DFT results

Compound, Space group, Theory, Modulus of rigidity [GPa], Young's modulus [GPa]
Ba₃O₄P₂Se₄, "P1̄, No. 2", r2SCAN+rVV10, 17, 45
In8SbAs7, F-43m, r2SCAN meta-GGA, 27, 71
ordered MgSe₀.₅S₀.₅, "P4̄m2, No. 115", r2SCAN meta-GGA, 20, 53
NbPd₄Pt₄, "I4/mmm, No. 139", r2SCAN meta-GGA, 75, 202
C₈Sc₁₅V, "P3m1, No. 156", r2SCAN meta-GGA, 36, 93
Co₂Fe₈Ga, "C2/m, No. 12", r2SCAN meta-GGA, 92, 236
YReB4, Pbam, r2SCAN+rVV10, 207, 482
CoGe₁₅Se₈Te₈, "P1, No. 1", r2SCAN meta-GGA, 18, 44
rock-salt ScN, Fm-3m, r2SCAN+rVV10, 172, 408
B₅CdK₃O₁₀, "P2₁/c, No. 14", r2SCAN meta-GGA, 12, 31
HoPdSn, "P6̄2m, No. 189", r2SCAN meta-GGA, 49, 128
Heusler Co2MnSb, Fm-3m, r2SCAN meta-GGA, 89, 230
AsLa₃Te₃, "P2₁/m, No. 11", r2SCAN+rVV10, 19, 48
Ga₁₅OsSi₈Te₈, "C2, No. 5", r2SCAN+rVV10, 33, 83
Zr5Ge2Sb2, Cmce, r2SCAN meta-GGA, 31, 86
Cr5Ga, P-3m1, r2SCAN meta-GGA, 112, 250
AsPt₃Tl, "P4/nmm, No. 129", r2SCAN+rVV10, 45, 121
HfNi₂Sb, "P6₃/mmc, No. 194", r2SCAN+rVV10, 72, 190
Dy₄LiS₅, "I4/m, No. 87", r2SCAN+rVV10, 55, 138
In₂MoO₆, "P4₂/mnm, No. 136", r2SCAN+rVV10, 72, 191
As₂FeO₆, "P3̄1m, No. 162", r2SCAN+U, 76, 196
MnO2, I4/m, r2SCAN+U, 51, 136
β-Ba₂O₄Ti, -, DFT (PBEsol), 31, 82
C₂HfNb, "R3̄m, No. 166", r2SCAN meta-GGA, 208, 501